Relaxed structures from a DFT study of Cr on Si's site at the 30° Shockley partial in Si (Fd-3m)

They can include metastable forms and reference structures, such as a clean host or a free molecule. Learned potentials proposed many of the starting structures, and made any amorphous part.

The defect in the perfect supercell (CrSi575, charge -1, net moment 3 μB), relaxed in r2SCAN:
576
Lattice="20.0042 -18.8602 0 20.0042 18.8602 0 0 0 15.3993" pbc="T T T"
Si 20.001 -16.502 0
Si 22.224 -15.717 0
Si 15.559 -13.359 0
Si 22.227 -13.358 0.001
Si 17.782 -12.572 0
Si 24.45 -12.572 0.001
Si 11.113 -10.215 0
Si 17.784 -10.214 0
Si 24.453 -10.212 0.001
Si 13.336 -9.429 0
Si 20.008 -9.429 0
Si 26.674 -9.42 0.005
Si 13.337 -7.072 0
Si 20.012 -7.071 -0.001
Si 8.888 -6.286 0
Si 15.56 -6.286 0
Si 22.235 -6.285 -0.001
Si 8.889 -3.928 0
Si 15.561 -3.929 0
Si 22.236 -3.927 0
Si 4.439 -3.143 0
Si 11.112 -3.143 0
Si 17.785 -3.144 0
Si 24.459 -3.143 -0.001
Si 4.442 -0.785 0
Si 11.113 -0.786 0
Si 17.785 -0.787 0
Si 24.457 -0.785 0
Si 31.118 -0.8 0.001
Si 6.666 0 0.001
Si 13.336 0 0
Si 20.007 0 0
Si 40 -0.001 0
Si 6.667 2.358 0
Si 13.336 2.358 0
Si 20.006 2.358 0
Si 26.675 2.357 0
Si 33.34 2.355 0
Si 8.892 3.145 0.002
Si 22.228 3.144 0
Si 28.898 3.145 0
Si 35.561 3.145 -0.001
Si 8.894 5.503 0.002
Si 22.226 5.502 0
Si 28.895 5.502 0
Si 17.78 6.291 -0.001
Si 24.449 6.288 0
Si 31.118 6.288 0
Si 24.446 8.646 0
Si 19.997 9.435 -0.002
Si 26.67 9.432 0
Si 19.994 11.793 -0.001
Si 26.668 11.79 0
Si 22.218 12.575 0
Si 22.22 14.933 -0.001
Si 13.384 9.43 0.085
Si 18.889 -15.717 1.925
Si 18.893 -13.359 1.925
Si 25.563 -13.358 1.925
Si 14.447 -12.572 1.925
Si 21.115 -12.572 1.925
Si 14.448 -10.215 1.925
Si 21.119 -10.214 1.925
Si 27.792 -10.212 1.923
Si 10.001 -9.429 1.925
Si 16.672 -9.429 1.925
Si 23.341 -9.427 1.926
Si 30.011 -9.409 1.92
Si 10 -7.071 1.925
Si 16.674 -7.071 1.925
Si 23.353 -7.069 1.922
Si 30.012 -7.053 1.919
Si 12.224 -6.286 1.925
Si 18.898 -6.287 1.924
Si 25.58 -6.285 1.915
Si 32.233 -6.279 1.878
Si 5.552 -3.928 1.925
Si 12.225 -3.929 1.925
Si 18.898 -3.93 1.924
Si 25.577 -3.926 1.921
Si 32.214 -3.918 1.889
Si 7.776 -3.143 1.925
Si 14.448 -3.143 1.925
Si 21.121 -3.143 1.924
Si 27.802 -3.144 1.911
Si 34.442 -3.148 1.913
Si 1.106 -0.786 1.924
Si 7.777 -0.786 1.925
Si 14.448 -0.786 1.925
Si 21.12 -0.785 1.925
Si 27.792 -0.785 1.924
Si 34.445 -0.789 1.918
Si 3.329 0 1.925
Si 10 -0.002 1.926
Si 16.672 0 1.924
Si 23.343 0 1.924
Si 30.013 0.006 1.919
Si 36.667 -0.002 1.923
Si 3.332 2.358 1.925
Si 10.001 2.355 1.926
Si 16.671 2.358 1.924
Si 23.341 2.358 1.925
Si 30.005 2.361 1.929
Si 36.671 2.357 1.924
Si 5.555 3.145 1.925
Si 12.222 3.145 1.924
Si 18.893 3.144 1.925
Si 25.564 3.144 1.924
Si 32.228 3.145 1.924
Si 12.221 5.503 1.924
Si 18.891 5.502 1.924
Si 25.561 5.502 1.925
Si 32.229 5.502 1.926
Si 7.781 6.291 1.925
Si 14.455 6.253 1.939
Si 21.114 6.289 1.925
Si 27.784 6.289 1.925
Si 21.11 8.647 1.924
Si 27.782 8.646 1.925
Si 16.672 9.44 1.925
Si 23.333 9.432 1.924
Si 16.639 11.801 1.904
Si 23.331 11.79 1.925
Si 18.872 12.575 1.919
Si 25.555 12.575 1.925
Si 18.878 14.933 1.918
Si 21.104 15.716 1.923
Si 14.473 8.597 1.974
Si 20.002 -16.502 3.849
Si 22.225 -15.716 3.85
Si 15.558 -13.359 3.85
Si 22.228 -13.358 3.85
Si 17.781 -12.573 3.85
Si 24.451 -12.571 3.85
Si 17.784 -10.215 3.85
Si 24.456 -10.213 3.849
Si 13.336 -9.429 3.85
Si 26.679 -9.424 3.848
Si 13.337 -7.072 3.85
Si 20.012 -7.071 3.849
Si 26.68 -7.066 3.848
Si 22.236 -6.286 3.847
Si 28.902 -6.279 3.847
Si 15.561 -3.929 3.85
Si 22.235 -3.928 3.849
Si 28.901 -3.921 3.847
Si 35.552 -3.924 3.843
Si 4.439 -3.143 3.849
Si 17.786 -3.146 3.849
Si 24.459 -3.144 3.846
Si 31.126 -3.145 3.836
Si 4.442 -0.785 3.85
Si 17.786 -0.789 3.847
Si 24.456 -0.785 3.849
Si 31.116 -0.786 3.846
Si 37.78 -0.785 3.848
Si 6.665 0 3.85
Si 13.335 0 3.85
Si 20.008 0 3.85
Si 26.678 0.001 3.847
Si 33.339 -0.002 3.846
Si 40.003 0 3.849
Si 6.667 2.358 3.85
Si 13.335 2.358 3.85
Si 20.006 2.358 3.85
Si 26.674 2.359 3.85
Si 33.339 2.356 3.849
Si 22.229 3.144 3.85
Si 35.561 3.143 3.849
Si 8.891 5.503 3.85
Si 22.226 5.502 3.849
Si 11.113 6.292 3.85
Si 24.449 6.289 3.85
Si 11.112 8.65 3.846
Si 24.446 8.646 3.849
Si 26.669 9.433 3.849
Si 13.326 11.802 3.826
Si 19.99 11.792 3.846
Si 26.667 11.79 3.85
Si 15.55 12.578 3.845
Si 22.216 12.575 3.849
Si 22.218 14.933 3.848
Si 17.773 15.717 3.848
Si 11.113 -10.214 3.85
Si 20.007 -9.429 3.85
Si 8.887 -6.286 3.85
Si 15.561 -6.286 3.85
Si 8.888 -3.929 3.85
Si 11.112 -3.144 3.85
Si 11.113 -0.787 3.85
Si 8.89 3.145 3.85
Si 15.563 3.13 3.857
Si 28.896 3.149 3.851
Si 15.565 5.483 3.862
Si 28.893 5.505 3.852
Si 17.781 6.288 3.85
Si 31.117 6.289 3.85
Si 17.779 8.648 3.851
Si 13.332 9.442 3.853
Si 20.001 9.434 3.85
Si 18.891 -15.717 5.775
Si 18.893 -13.359 5.775
Si 25.562 -13.358 5.775
Si 14.447 -12.573 5.775
Si 21.116 -12.572 5.775
Si 14.448 -10.215 5.775
Si 21.12 -10.215 5.775
Si 27.787 -10.212 5.775
Si 10 -9.428 5.775
Si 16.672 -9.429 5.775
Si 23.344 -9.428 5.775
Si 30.008 -9.422 5.775
Si 10 -7.071 5.775
Si 16.675 -7.072 5.775
Si 23.346 -7.07 5.775
Si 30.009 -7.064 5.775
Si 12.224 -6.286 5.775
Si 18.899 -6.286 5.775
Si 25.568 -6.284 5.775
Si 32.233 -6.285 5.775
Si 5.551 -3.928 5.775
Si 12.225 -3.93 5.775
Si 18.899 -3.929 5.775
Si 25.569 -3.926 5.775
Si 32.224 -3.925 5.775
Si 7.775 -3.143 5.775
Si 14.448 -3.144 5.775
Si 21.122 -3.144 5.775
Si 27.791 -3.141 5.775
Si 34.448 -3.144 5.775
Si 1.106 -0.785 5.775
Si 7.777 -0.785 5.775
Si 14.448 -0.786 5.775
Si 21.12 -0.786 5.775
Si 27.787 -0.783 5.775
Si 34.447 -0.785 5.775
Si 3.33 0 5.775
Si 10.001 0 5.775
Si 16.675 -0.012 5.775
Si 23.343 -0.001 5.775
Si 30.011 -0.001 5.775
Si 36.67 -0.001 5.775
Si 16.677 2.341 5.775
Si 3.332 2.358 5.775
Si 10.001 2.358 5.775
Si 23.34 2.358 5.775
Si 30.006 2.358 5.775
Si 36.672 2.357 5.775
Si 5.555 3.145 5.775
Si 12.224 3.145 5.775
Si 18.895 3.143 5.775
Si 25.563 3.145 5.775
Si 32.229 3.143 5.775
Si 12.224 5.503 5.775
Si 18.893 5.502 5.775
Si 25.56 5.503 5.775
Si 32.228 5.501 5.775
Si 7.78 6.29 5.775
Si 14.446 6.288 5.775
Si 21.116 6.289 5.775
Si 27.781 6.294 5.775
Si 14.445 8.649 5.775
Si 21.113 8.647 5.775
Si 27.78 8.649 5.775
Si 16.667 9.436 5.775
Si 23.335 9.433 5.775
Si 16.658 11.794 5.775
Si 23.328 11.79 5.775
Si 18.883 12.576 5.775
Si 25.553 12.575 5.775
Si 18.884 14.934 5.775
Si 21.108 15.717 5.775
Si 20.002 -16.502 7.7
Si 22.225 -15.716 7.7
Si 15.558 -13.359 7.7
Si 22.228 -13.358 7.7
Si 17.781 -12.573 7.7
Si 24.451 -12.571 7.7
Si 11.113 -10.214 7.699
Si 17.784 -10.215 7.699
Si 24.456 -10.213 7.7
Si 13.336 -9.429 7.7
Si 20.007 -9.429 7.699
Si 26.679 -9.425 7.701
Si 13.337 -7.072 7.7
Si 20.012 -7.071 7.701
Si 26.681 -7.066 7.701
Si 8.887 -6.286 7.7
Si 15.561 -6.286 7.7
Si 22.236 -6.286 7.702
Si 28.902 -6.279 7.703
Si 8.888 -3.929 7.699
Si 15.561 -3.929 7.7
Si 22.235 -3.928 7.701
Si 28.901 -3.921 7.703
Si 35.553 -3.924 7.706
Si 4.439 -3.143 7.7
Si 11.112 -3.144 7.699
Si 17.786 -3.146 7.701
Si 24.46 -3.144 7.703
Si 31.126 -3.145 7.714
Si 4.442 -0.785 7.7
Si 11.113 -0.787 7.699
Si 17.786 -0.79 7.702
Si 24.456 -0.785 7.7
Si 31.116 -0.786 7.703
Si 37.78 -0.785 7.702
Si 6.665 0 7.7
Si 13.335 0 7.7
Si 20.008 -0.001 7.7
Si 26.678 0 7.702
Si 33.339 -0.002 7.703
Si 40.003 0 7.7
Si 6.667 2.358 7.7
Si 13.335 2.358 7.7
Si 20.006 2.358 7.7
Si 26.674 2.359 7.7
Si 33.339 2.356 7.701
Si 8.89 3.145 7.7
Si 15.563 3.13 7.693
Si 22.229 3.144 7.7
Si 28.896 3.149 7.698
Si 35.561 3.143 7.7
Si 8.891 5.503 7.7
Si 15.565 5.483 7.688
Si 22.226 5.502 7.7
Si 28.893 5.505 7.697
Si 11.113 6.292 7.7
Si 17.781 6.288 7.699
Si 24.449 6.289 7.7
Si 31.117 6.289 7.7
Si 11.112 8.649 7.704
Si 17.779 8.648 7.699
Si 24.446 8.646 7.7
Si 13.332 9.442 7.697
Si 20.001 9.434 7.7
Si 26.669 9.433 7.701
Si 13.326 11.802 7.724
Si 19.99 11.792 7.704
Si 26.667 11.79 7.7
Si 15.55 12.578 7.705
Si 22.216 12.575 7.701
Si 22.218 14.933 7.701
Si 17.773 15.717 7.702
Si 18.89 -15.717 9.625
Si 18.893 -13.359 9.624
Si 25.563 -13.358 9.625
Si 14.447 -12.572 9.625
Si 21.115 -12.572 9.624
Si 14.449 -10.215 9.624
Si 21.119 -10.214 9.624
Si 27.792 -10.212 9.626
Si 10.001 -9.429 9.625
Si 16.672 -9.429 9.624
Si 23.341 -9.427 9.624
Si 30.011 -9.409 9.629
Si 10 -7.071 9.624
Si 16.674 -7.072 9.625
Si 23.353 -7.069 9.628
Si 30.013 -7.053 9.631
Si 12.224 -6.286 9.624
Si 18.898 -6.287 9.626
Si 25.58 -6.285 9.635
Si 5.552 -3.928 9.625
Si 12.225 -3.929 9.624
Si 18.899 -3.93 9.626
Si 25.577 -3.927 9.628
Si 7.776 -3.144 9.624
Si 14.448 -3.143 9.624
Si 21.121 -3.143 9.625
Si 27.802 -3.144 9.639
Si 34.442 -3.148 9.636
Si 1.106 -0.786 9.626
Si 7.777 -0.786 9.624
Si 14.448 -0.786 9.624
Si 21.12 -0.785 9.625
Si 27.792 -0.785 9.626
Si 34.445 -0.789 9.631
Si 3.329 0 9.625
Si 10.001 -0.002 9.624
Si 16.672 -0.001 9.626
Si 23.343 0 9.626
Si 30.013 0.006 9.631
Si 36.667 -0.001 9.627
Si 3.332 2.358 9.625
Si 10.001 2.355 9.624
Si 16.671 2.357 9.626
Si 23.341 2.358 9.625
Si 30.005 2.361 9.621
Si 36.671 2.357 9.626
Si 5.555 3.144 9.625
Si 12.222 3.145 9.626
Si 18.893 3.144 9.625
Si 25.564 3.144 9.626
Si 32.229 3.145 9.626
Si 12.221 5.503 9.626
Si 18.891 5.502 9.625
Si 25.561 5.502 9.625
Si 32.229 5.502 9.624
Si 7.781 6.291 9.624
Si 14.455 6.253 9.611
Si 21.114 6.289 9.625
Si 27.784 6.289 9.625
Si 14.473 8.597 9.577
Si 21.11 8.647 9.626
Si 27.782 8.646 9.625
Si 16.672 9.44 9.626
Si 23.333 9.432 9.626
Si 16.639 11.801 9.646
Si 23.332 11.79 9.625
Si 18.872 12.575 9.63
Si 25.555 12.575 9.625
Si 18.878 14.933 9.632
Si 21.104 15.716 9.626
Si 32.233 -6.279 9.672
Si 32.214 -3.918 9.661
Si 22.224 -15.717 11.549
Si 15.559 -13.358 11.549
Si 22.228 -13.358 11.549
Si 17.782 -12.572 11.55
Si 24.45 -12.572 11.549
Si 11.113 -10.215 11.549
Si 17.784 -10.214 11.549
Si 24.453 -10.213 11.549
Si 13.336 -9.429 11.549
Si 20.008 -9.429 11.55
Si 26.674 -9.42 11.545
Si 13.337 -7.072 11.549
Si 8.888 -6.286 11.55
Si 15.561 -6.286 11.549
Si 8.889 -3.928 11.549
Si 15.561 -3.929 11.549
Si 22.236 -3.927 11.55
Si 4.439 -3.143 11.549
Si 11.113 -3.143 11.55
Si 17.785 -3.144 11.55
Si 4.442 -0.785 11.55
Si 11.113 -0.786 11.549
Si 17.785 -0.787 11.55
Si 24.457 -0.785 11.55
Si 31.117 -0.8 11.548
Si 6.666 0 11.549
Si 13.336 0 11.549
Si 20.007 0 11.55
Si 6.668 2.358 11.549
Si 13.336 2.358 11.549
Si 20.006 2.358 11.55
Si 26.675 2.357 11.55
Si 33.34 2.355 11.549
Si 8.892 3.145 11.548
Si 22.229 3.144 11.55
Si 28.898 3.145 11.55
Si 8.894 5.503 11.548
Si 22.226 5.502 11.55
Si 28.895 5.502 11.549
Si 24.449 6.288 11.55
Si 31.118 6.288 11.55
Si 24.447 8.646 11.55
Si 13.384 9.43 11.466
Si 26.67 9.432 11.55
Si 26.668 11.79 11.55
Si 22.219 12.575 11.549
Si 20.001 -16.502 11.55
Si 20.012 -7.071 11.55
Si 26.71 -7.06 11.56
Si 22.236 -6.285 11.551
Si 28.943 -6.278 11.579
Si 28.938 -3.917 11.557
Si 35.532 -3.918 11.581
Si 31.17 -3.152 11.637
Si 24.459 -3.143 11.551
Si 37.778 -0.786 11.554
Si 26.68 -0.001 11.552
Si 33.335 0 11.558
Si 40 -0.001 11.55
Si 15.559 3.144 11.552
Si 35.561 3.145 11.551
Si 15.558 5.503 11.553
Si 11.117 6.299 11.556
Si 17.78 6.29 11.551
Si 17.773 8.648 11.554
Si 11.118 8.663 11.557
Si 19.997 9.435 11.552
Si 13.284 11.805 11.632
Si 19.994 11.793 11.551
Si 15.508 12.581 11.572
Si 22.22 14.933 11.55
Si 17.757 15.716 11.554
Si 18.892 -15.711 13.474
Si 18.896 -13.355 13.475
Si 25.547 -13.377 13.474
Si 14.448 -12.572 13.474
Si 21.118 -12.569 13.474
Si 27.731 -10.263 13.474
Si 14.449 -10.215 13.475
Si 21.121 -10.213 13.474
Si 10.001 -9.429 13.475
Si 16.672 -9.429 13.474
Si 23.343 -9.425 13.475
Si 29.911 -9.428 13.474
Si 10.001 -7.071 13.475
Si 16.674 -7.071 13.474
Si 23.352 -7.068 13.474
Si 30.109 -7.054 13.475
Si 12.224 -6.286 13.475
Si 18.898 -6.286 13.474
Si 25.577 -6.282 13.474
Si 32.227 -4.194 13.474
Si 5.552 -3.928 13.474
Si 12.225 -3.929 13.474
Si 18.898 -3.929 13.475
Si 25.577 -3.924 13.475
Si 34.347 -3.153 13.474
Si 7.776 -3.143 13.474
Si 14.448 -3.143 13.474
Si 21.121 -3.143 13.475
Si 27.803 -3.147 13.475
Si 1.104 -0.788 13.474
Si 7.777 -0.785 13.474
Si 14.448 -0.786 13.474
Si 21.12 -0.785 13.475
Si 27.795 -0.788 13.474
Si 34.45 -0.801 13.475
Si 3.326 -0.005 13.475
Si 10.001 0 13.474
Si 16.672 -0.002 13.475
Si 23.343 0 13.475
Si 30.018 0 13.475
Si 36.663 0.006 13.475
Si 3.326 2.35 13.475
Si 10.001 2.358 13.474
Si 16.672 2.355 13.475
Si 23.341 2.358 13.475
Si 30.007 2.355 13.475
Si 36.677 2.361 13.474
Si 5.547 3.131 13.474
Si 12.224 3.143 13.475
Si 18.894 3.144 13.475
Si 25.564 3.144 13.475
Si 32.229 3.144 13.475
Si 12.224 5.5 13.475
Si 18.891 5.502 13.475
Si 25.561 5.502 13.475
Si 32.229 5.501 13.474
Si 7.764 6.254 13.475
Si 14.438 6.299 13.475
Si 21.114 6.289 13.475
Si 27.784 6.289 13.475
Si 21.111 8.647 13.475
Si 27.782 8.646 13.475
Si 14.436 8.662 13.475
Si 16.66 9.45 13.475
Si 23.334 9.432 13.475
Cr 12.226 10.621 13.475
Si 16.655 11.806 13.475
Si 23.332 11.79 13.475
Si 18.881 12.579 13.475
Si 25.556 12.575 13.475
Si 18.88 14.936 13.475
Si 21.104 15.716 13.474
Si 31.17 -3.152 15.312
Si 13.284 11.804 15.317
Si 26.71 -7.06 15.389
Si 28.943 -6.278 15.37
Si 28.938 -3.917 15.392
Si 35.532 -3.918 15.368
Si 37.778 -0.786 15.395
Si 26.68 -0.001 15.397
Si 33.335 0 15.391
Si 15.559 3.144 15.396
Si 15.558 5.503 15.396
Si 11.117 6.3 15.392
Si 17.773 8.648 15.395
Si 11.118 8.663 15.392
Si 15.508 12.581 15.377
Si 17.756 15.716 15.395
